* double perovskite Ba$_2$MgTeO$_6$: DFT-r2SCAN mean surface energy of the equilibrium shape 1.25 J/m², flatness of the equilibrium shape 1, elongation of the equilibrium shape 1, sphericity of the equilibrium shape 0.97, formation energy of a 5 nm particle -2.390 eV per atom
* TiV2Ru5Ge2 [R3m]: DFT-r2SCAN (remark: the magnetic order is undecided) largest atomic moment 1.21 μB, magnetisation 0.17 T, size of the spin polarisation at Fermi level 99 %, lead of parallel spins over the best other order 0.0 meV per magnetic atom